At the BEEF-vdW level, tetragonal Sc2Cu9Ga in P4/mmm shows a cell volume per atom of 14 Å3/atom.

At the PET-OMat-S (machine-learned potential) level, monoclinic ordered In0.375Ga0.125Al0.5Sb0.125As0.875 in Pm (+3.6% biaxial strain in the (100) plane) shows a cell volume per atom of 28 Å3/atom.

At the DFT-HSE06 level, rhombohedral Sr2BiSbO6 in R-3 (at 4 GPa) shows a theoretical smallest direct gap of 4.183 eV and a mh* (harmonic average over directions) of 0.914 m_0.

At the rVV10 level, triclinic C3H5NTe2 in P-1 (at 2 GPa) shows a mh* (harmonic average over directions) of 1.138 m_0.